compound	symmetry	case	method	remark	result
Sb2TeSe2	Pnma	-	r2SCAN+rVV10	-	volumetric mass density 5.97 g/cm3; formation energy ΔE$_{cp}$ relative to the most competing phases 25 meV atom⁻¹; energy of cohesion 2.90 eV per atom
Ni2AlB2	Cmmm	-	r2SCAN, with independent particles	-	film extinction coefficient at 365 nm 1.92; n (film, λ = 365 nm) 2.61
FeRh3Ga4	Im-3m	-	GGA-PBEsol	-	cell volume per atom 13.0 A^3/atom
BeCoB	Cmcm	-	GGA-PBEsol	-	modulus of rigidity (G) 129 GPa; elastic modulus 326 GPa
CaAuAl	Pnma	-	r²SCAN	-	heat of formation -0.75 eV per atom
Ni$_3$Li	Pm$\bar{3}$m	-	r²SCAN	-	volumetric mass density 7.22 g/cm3; formation energy ΔE$_{cp}$ relative to the most competing phases 70 meV atom⁻¹; energy of cohesion 3.81 eV per atom; N(E$_F$) 0.60 per eV per atom
Cu3GaTe4	I-42m	spin-orbit: if heavy	the Boltzmann equation for a metal (r2SCAN, scaled by Ziman's formula, with PBEsol's spin-orbit correction)	-	ρ$_{ph}$(77 K) from Ziman's formula (r2SCAN, with any SOC correction) 5.55 μΩ·cm
GaSc$_2$Cu$_3$O$_6$	P6$_3$/mcm	-	r2SCAN+U	-	net magnetic moment μ 0.00 Bohr magnetons per atom
CdGaAsS	Pmn21	-	r2SCAN+rVV10	-	bulk modulus B 68 GPa
Al$_2$Be$_3$GeSe$_4$	C2	-	r2SCAN+rVV10	-	bulk modulus B 71 GPa
AlZnCu$_4$	Amm2	spin-orbit: if heavy	r²SCAN	-	r2SCAN electron-phonon resistivity at 300 K in the lowest-resistivity direction, including any SOC correction 3.61 μΩ·cm; resistivity anisotropy ρ$_{max}$/ρ$_{min}$ (r2SCAN, with any spin-orbit correction) 1.35; ρ$_{ph}$(77 K) from Ziman's formula (r2SCAN, with any SOC correction) 0.63 μΩ·cm; temperature coefficient of the phonon-limited resistivity at 300 K (r2SCAN, with any spin-orbit correction) 0.368 % per K; Drude relaxation time at 300 K (r2SCAN, with any spin-orbit correction) 17.0 fs; unscreened plasma frequency (r2SCAN, spin-orbit corrected where applicable) 8.23 eV
Pt$_2$PbS$_3$	P4$_1$2$_1$2	(100) surface plane	r²SCAN	perhaps lowered by a distortion	γ$_{surf}$ 0.74 J m⁻²